Computed values

| crystal | system | functional | remark | result |
|---|---|---|---|---|
| reduced-density amorphous InGaZnO$_{4}$ (ρ = 4.75 g cm⁻³) | O atom (bonded to 2 Ga and 1 Zn at 1.84 to 1.95 Å), defect-free, quenched sample 6 | r2SCAN with semicore states | such values missed their lab check; a learned potential made the glass | NQCC C_Q for ¹⁷O 4.88 MHz |
| a-In–Ga–Zn–O with cation ratio In:Ga:Zn = 10:1:1 | O atom (bonded to 2 In and 2 Ga; 3.06 Å from the defect) at interstitial H (charge -1; as a hydroxyl; nearest metals In at 2.6 Å, Ga at 2.6 Å, Ga at 2.8 Å, In at 2.8 Å and In at 3.1 Å) | LAK on r2SCAN geometries | such values missed their lab check; a learned potential made the glass; it may ionize in a larger cell; metals trap two of the electrons, and in HSE06 such forms are almost never as stable as charge +1; includes a lasting rearrangement of the glass | NQCC C_Q for ¹⁷O -2.11 MHz |
| amorphous InZnO_x (In/Zn = 1/2) | O atom (bonded to 1 In and 2 Zn; 3.44 Å from the defect) at an O vacancy (charge 0; the missing O was bonded to 2 In and 2 Zn; nearest metals In at 1.5 Å, Zn at 1.9 Å, In at 2.6 Å, Zn at 3.0 Å and Zn at 3.0 Å) | HSE06 on r2SCAN geometries | such values missed their lab check; a learned potential made the glass | NQCC C_Q for ¹⁷O 3.68 MHz |
| a-In–Ga–Zn–O with cation ratio In:Ga:Zn = 1:1:4 | O atom (bonded to 1 In and 2 Zn; 3.48 Å from the defect) at an O vacancy (charge 0; the missing O was bonded to 1 In, 1 Ga and 1 Zn; nearest metals Ga at 1.4 Å, In at 1.8 Å, Zn at 2.5 Å, In at 3.5 Å and In at 3.5 Å) | LAK on r2SCAN geometries | such values missed their lab check; a learned potential made the glass | NQCC C_Q for ¹⁷O 3.55 MHz |
| a-In–Ga–Zn–O with cation ratio In:Ga:Zn = 4:2:3 | O atom (bonded to 1 In, 1 Ga and 2 Zn at 1.97 to 2.23 Å), defect-free, quenched sample 5 | r2SCAN with semicore states | such values missed their lab check; a learned potential made the glass; the sign means little, as η is near 1 | NQCC C_Q for ¹⁷O 1.33 MHz |
| amorphous In-Ga-Zn oxide (In:Ga:Zn = 3:1:1) | O atom (bonded to 3 In and 1 Zn at 1.99 to 2.24 Å), defect-free, quenched sample 1 | r2SCAN meta-GGA | such values missed their lab check; a learned potential made the glass | NQCC C_Q for ¹⁷O 2.67 MHz; asymmetry parameter of the nuclear quadrupole interaction 0.71 |
| amorphous InZnO_x (In/Zn = 5/1) | O atom (bonded to 3 In and 1 Zn; 3.59 Å from the defect) at an O vacancy (charge 0; the missing O was bonded to 1 In and 2 Zn; nearest metals In at 1.7 Å, Zn at 1.7 Å, Zn at 2.6 Å, In at 3.5 Å and In at 3.6 Å) | LAK on r2SCAN geometries | such values missed their lab check; a learned potential made the glass; the sign means little, as η is near 1 | NQCC C_Q for ¹⁷O -1.85 MHz |
| a-In–Ga–Zn–O with cation ratio In:Ga:Zn = 1:3:2 | O atom (bonded to 1 In, 1 Ga and 2 Zn at 1.94 to 2.18 Å), defect-free, quenched sample 2 | HSE06 on r2SCAN geometries | such values missed their lab check; a learned potential made the glass | NQCC C_Q for ¹⁷O -1.42 MHz |
| amorphous InGaO_x (In/Ga = 3/1) | O atom (bonded to 3 In and 1 Ga at 1.90 to 2.30 Å), defect-free, quenched sample 2 | LAK on r2SCAN geometries | such values missed their lab check; a learned potential made the glass; the sign means little, as η is near 1 | NQCC C_Q for ¹⁷O -1.95 MHz |
| a-In–Ga–Zn–O with cation ratio In:Ga:Zn = 3:1:2 | O atom (bonded to 4 In at 2.17 to 2.33 Å), defect-free, quenched sample 6 | r2SCAN meta-GGA | such values missed their lab check; a learned potential made the glass | NQCC C_Q for ¹⁷O 4.22 MHz; asymmetry parameter of the nuclear quadrupole interaction 0.36 |
| a-In–Ga–Zn–O with cation ratio In:Ga:Zn = 2:1:2 | O atom (bonded to 2 In, 1 Ga and 1 Zn; 3.53 Å from the defect) at an O vacancy (charge 0; the missing O was bonded to 1 In, 1 Ga and 1 Zn; nearest metals Zn at 1.7 Å, In at 1.8 Å, Ga at 2.4 Å, Zn at 2.9 Å and In at 3.2 Å) | r2SCAN meta-GGA | such values missed their lab check; a learned potential made the glass | NQCC C_Q for ¹⁷O -0.72 MHz; asymmetry parameter of the nuclear quadrupole interaction 0.38 |
| amorphous In-Ga-Zn oxide (In:Ga:Zn = 2:1:1) | O atom (bonded to 4 In; 2.86 Å from the defect) at an O vacancy holding two H (charge +2; as one H on metal and a hydroxyl; the missing O was bonded to 2 In and 2 Zn; nearest metals Zn at 1.9 Å, In at 2.2 Å, In at 2.2 Å, Zn at 2.6 Å and Zn at 3.5 Å) | HSE06 on r2SCAN geometries | such values missed their lab check; a learned potential made the glass; the sign means little, as η is near 1 | NQCC C_Q for ¹⁷O -2.14 MHz |
| amorphous In-Ga-Zn oxide (In:Ga:Zn = 1:1:2) | O atom (bonded to 1 In and 2 Ga at 1.87 to 2.09 Å), defect-free, quenched sample 3 | r2SCAN with semicore states | such values missed their lab check; a learned potential made the glass | NQCC C_Q for ¹⁷O 3.75 MHz |